Simulation summary

compound & space group & method & theoretical band gap [eV] \\
\hline
LiGa3As2Se2 & P-4m2, tetragonal & evGW0 & 2.1 \\